{"formula": "tetragonal Cl5Cs2FRe", "sg": "I4mm", "xc": "HSE06", "calculated smallest direct gap [eV]": 3.10}
{"formula": "monoclinic F5Fe3O", "sg": "C2/m", "xc": "r²SCAN+U", "calculated smallest direct gap [eV]": 1.64}
{"formula": "monoclinic C10H12Br4N2Pb", "sg": "C2/m", "xc": "r²SCAN+rVV10", "average N Bader charge [e]": -1.35, "average H Bader charge [e]": 0.17, "average Pb Bader charge [e]": 1.20, "average C Bader charge [e]": 0.21, "average Br Bader charge [e]": -0.67}
{"formula": "orthorhombic AgAu6Mn", "sg": "Amm2", "xc": "r²SCAN", "worst-axis resistivity scaling figure of merit ρ_0 × λ [×10⁻¹⁶ Ω m²]": 14.7}
{"formula": "monoclinic lithium ammonium monofluorophosphate", "sg": "P21/c", "xc": "r²SCAN+rVV10", "bulk modulus K [GPa]": 47}
{"formula": "tetragonal Ga5Mo2", "sg": "P4/mbm", "xc": "r²SCAN", "electric field gradient (EFG) V_zz at molybdenum nuclei [×10²¹ V/m²]": -6.31, "η_Q(Mo)": 0.37, "Mo quadrupolar coupling magnitude [MHz]": 3.36, "highest ν_NQR(Mo) [MHz]": 0.981}
{"formula": "rhombohedral Np3S8Tl4Y", "sg": "R-3m", "xc": "r²SCAN+rVV10", "average Tl Bader charge [e]": 0.60, "average Y Bader charge [e]": 2.00, "average Np Bader charge [e]": 1.86, "average S Bader charge [e]": -1.25}
{"formula": "cubic CrMnSiV", "sg": "F-43m", "xc": "r²SCAN", "V-3d N(E_F) per eV per V atom": 0.25, "Cr-3d N(E_F) per eV per Cr atom": 0.89, "Mn-3d N(E_F) per eV per Mn atom": 0.82, "Si-3p N(E_F) per eV per Si atom": 0.024}
{"formula": "monoclinic CuGeLa2", "sg": "P21/m", "xc": "r²SCAN", "lanthanum 5d occupation number per atom": 2.1, "lanthanum 5d band centre (filled states only, Fermi level at zero) [eV]": -1.69, "lanthanum 4f occupation number per atom": 0.1, "lanthanum 4f band centre (filled states only, Fermi level at zero) [eV]": -1.37, "copper 3d occupation number per atom": 9.7, "copper 3d band centre (filled states only, Fermi level at zero) [eV]": -3.21}
{"formula": "Ba5Co4MnO14", "sg": "P21", "xc": "r²SCAN+U", "m*_h,b [mₑ]": 6.0, "m_h* (∥ a) [mₑ]": 15}
{"formula": "CoCrN2", "sg": "I-42d", "xc": "r²SCAN", "remark": "metallic, and in good metals electrons carry most of the heat", "Pugh's ductility index (B/G)": 3.30, "longitudinal sound velocity [km s⁻¹]": 6.99, "transverse sound velocity [km s⁻¹]": 3.25, "mean sound velocity v_m [km s⁻¹]": 3.66, "Debye temp. [K]": 499, "minimum lattice thermal conductivity [W/m·K]": 1.6}
{"formula": "BaNb3O7N", "sg": "Cm", "xc": "r²SCAN", "calculated smallest direct gap [eV]": 1.37}
{"formula": "tetragonal GaPt5Sn", "sg": "P4/mmm", "xc": "r²SCAN", "interband ε_2 at 0.5 eV": 36, "interband ε_2 at 0.75 eV": 24, "interband ε_2 at 1 eV": 21, "interband ε_2 at 1.25 eV": 29, "interband ε_2 at 1.5 eV": 45, "interband ε_2 at 2 eV": 28}
{"formula": "monoclinic C6H4O2NI", "sg": "P21", "xc": "r²SCAN+rVV10", "nitrogen 2p occupation number per atom": 1.8, "occupied N 2p band center relative to the valence band maximum [eV]": -7.74, "iodine 5p occupation number per atom": 4.9, "occupied I 5p band center relative to the valence band maximum [eV]": -1.38}
{"formula": "monoclinic Ag2Ga5Zn5", "sg": "C2/m", "xc": "r²SCAN", "gallium 4p occupation number per atom": 2.6, "gallium 4p band centre (filled states only, Fermi level at zero) [eV]": -3.99}
{"formula": "triclinic nitrochlorobenzene", "sg": "P-1", "xc": "r²SCAN+rVV10", "mean Bader basin volume V_Bader of C [Å3]": 8.6, "mean Bader basin volume V_Bader of H [Å3]": 5.0, "mean Bader basin volume V_Bader of O [Å3]": 16.8, "mean Bader basin volume V_Bader of N [Å3]": 13.8, "mean Bader basin volume V_Bader of Cl [Å3]": 28.9}